{"compound": "Ge10 Li1 Mo1 Se4 Te8", "space_group": "#156", "method": "r2SCAN+rVV10", "energy above competing phases [meV/atom]": 117}
{"compound": "Cs1 Hf2 Lu1 N6 Sc2", "space_group": "#164", "method": "r2SCAN meta-GGA", "density [g/cm³]": 8.53, "energy above competing phases [meV/atom]": 21, "cohesive energy [eV/atom]": 6.34}
{"compound": "Al1 Sb1 Te1 Zn1", "space_group": "#29", "method": "r2SCAN+rVV10", "shear modulus [GPa]": 28, "Young's modulus [GPa]": 71}
{"compound": "O9 Sr3 W2", "space_group": "#15", "method": "HSE06 hybrid DFT", "computed least direct gap [eV]": 4.45, "computed band gap with spin-orbit coupling [eV]": 4.39, "density [g/cm³]": 7.08, "energy above competing phases [meV/atom]": 29}
{"compound": "(10-12) C1 Si1 V2 surface", "space_group": "#194", "method": "r2SCAN meta-GGA", "surface energy [J/m2]": 2.45}
{"compound": "(21-30) Be1 Ni2 V1 surface", "space_group": "#194", "system": "no spin", "method": "DFT (PBEsol)", "surface energy [J/m2]": 2.68}
{"compound": "As1 Cs2 In1 Te1", "space_group": "#53", "method": "r2SCAN+rVV10", "formation energy [eV/atom]": -0.81}
{"compound": "Cs3W2Si2N8", "space_group": "Pmm2", "system": "(011) surface", "method": "r2SCAN meta-GGA", "remark": "perhaps lowered by a distortion", "surface energy [J/m2]": 0.92}